{"formula": "Si vacancy with added 3 H near the interface of HfO2/SiO2 on Si0.75Ge0.25(001) strained to Si", "case": "3.1 Å into Si0.75Ge0.25 from interface 1 (top (001) face of Si0.75Ge0.25, in contact with SiO2)", "xc": "r2SCAN", "remark": "one site in one model; the defect moves or rebonds away from this site; an unsure charge correction; not checked against measurements", "passivation reaction energy Er (products minus reactants) using H2 molecules as the reference, with the Fermi level halfway between the Si0.75Ge0.25 band edges [eV]": 1.85}
{"formula": "molybdenum disilicide (MoSi2)", "sg": "I4/mmm", "case": "oxygen atoms inserted at random interstitial positions, 3.2 defects per 100 lattice sites", "xc": "r²SCAN on PBEsol geometries", "approximate Mo share of the projected DOS at the Fermi level [%]": 80, "approximate Si share of the projected DOS at the Fermi level [%]": 19, "approximate O share of the projected DOS at the Fermi level [%]": 1}